Crystal, Space group, Case, Theory, Remark, Result
V3Mo5N8, P-6m2, "In substituting for Mo (site 1 of 3), 6.67% In", HSE06, -, density of states within about 0.4 eV of the Fermi level 0.308 states/eV per atom
V3Al2C, P4132, "Cd dopant on an Al site (Cd_Al), 1 in 8", revTPSS, -, density of states within about 0.4 eV of the Fermi level 0.518 states/eV per atom
FePt3Ga(0 0 1), C2/c, 8.7 Å film, r2SCAN+rVV10, -, net magnetic moment 0.77 μB/atom
BaVAsO6(11-20), P312, 7.5 Å film, HISS, -, ionization energy 8.79 eV
Ni2AuCuSn4, P-3m1, "(10-10) surface, 7.0 Å film", HSE06, -, density of states within about 0.2 eV of the Fermi level 0.483 states/eV per atom
SnSi2Ge3, P21, "neutral Sn-on-Ge antisite (next to 1 Si and 3 Sn), 24-atom cell", SCAN, -, density of states within about 0.4 eV of the Fermi level 0.113 states/eV per atom
Cs2BiF6, P-3m1, -, PBEsol, -, volume 20.3 Å³/atom
La4BiSb2Te, P-1, -, PET-OMat-S (machine-learned potential), -, shear modulus (Hill average) 26.18 GPa; Young's modulus (Hill average) 66.82 GPa; highest zone-centre vibration of the computed cell 133.2 cm⁻¹; Poisson's ratio (Hill average) 0.276; longitudinal speed of sound in a polycrystal 3.561 km/s; transverse speed of sound in a polycrystal 1.980 km/s
Mg2VI6, C2/m, -, rVV10, -, bulk modulus 21 GPa
post-perovskite sodium nickel fluoride, -, "neutral missing F atom (V_F) (site 1 of 2), 30-atom cell, from the pure elements", OFR2, not the ground state; doubtful: it includes the strain energy of another functional's geometry, formation energy 4.67 eV
MnBiNbO5, P1, "Cd substituting for Bi, 1 in 4", r²SCAN, -, net spin moment of the cell 1 μB; largest spin moment on one atom 4.299 μB
HfZrAg(1 0 0), I4mm, 4.8 Å film, PBEsol, -, surface energy 1.95 J/m2